Simulation summary

r2SCAN+rVV10 predicts that a Cl atom (in ClIn; bonded to In) of reacted InCl3 (split into ClIn (on Cu) and 2 × Cl (on Cu)) on clean Cu(111) (at a coverage of 1.14/nm²) (remark: other products may be lower) has a bond length d(Cl-In) of 2.32 Å and a height above the topmost non-hydrogen atom of the adsorbate-free surface of 4.4 Å.

r2SCAN+rVV10 gives a Cl atom (bonded to In; one of 3 alike) of intact adsorbed InCl3 on β-Si₃N₄(0001) slab terminated by 6.0 NH₂ and 6.0 NH per square nanometer of surface (at a coverage of 0.67/nm²) a bond length d(Cl-In) of 2.36 Å and a height above the topmost non-hydrogen atom of the adsorbate-free surface of 2.7 Å.

r2SCAN+rVV10 gives a Cl atom (bonded to In, and to Al of the surface) of intact adsorbed InCl3 on amorphous Al₂O₃ with 7.2 OH groups/nm² (at a coverage of 0.90/nm²) (remark: one small patch, and a learned potential made the glass; the surface is metastable, as it has a lower form; a bond of the surface opens) a bond length d(Cl-In) of 2.66 Å, a distance from adsorbate Cl to the bonded surface Al atom of 2.31 Å and a height above the topmost non-hydrogen atom of the adsorbate-free surface of 0.3 Å.

r2SCAN+rVV10 predicts that a Cl atom (bonded to In, and to Al of the surface; one of 2 alike) of intact adsorbed InCl3 on bare NiAl(110) (coverage 1.08 per nm²) has a bond length d(Cl-In) of 2.64 Å, a distance from adsorbate Cl to the bonded surface Al atom of 2.32 Å and a height above the topmost non-hydrogen atom of the adsorbate-free surface of 2.5 Å.

r2SCAN+rVV10 gives a Cl atom (bonded to In; one of 3 alike) of intact adsorbed InCl3 on Si(100)-(2×1), with one H on each dimer atom (coverage 0.85 per nm²) (remark: at best metastable, as a reacted form is lower) a bond length d(Cl-In) of 2.33 Å and a height above the topmost non-hydrogen atom of the adsorbate-free surface of 2.3 Å.